Calculated properties

When InGa₄N₅ (indium gallium nitride) [I4̄] is calculated with r2SCAN, the shear modulus μ is 97 GPa and the Young's modulus (Y) is 248 GPa.

When Zr₆CuAu₂ intermetallic [I4/mmm] is calculated with r2SCAN, the K_0 is 123 GPa.

We ran r2SCAN on InHf3N5 [Cmcm] and found that its average volume per atom is 12.3 Å^3/atom.

We ran r2SCAN on Rb2CaInOF5 [I4mm] and found that its K_0 is 63 GPa.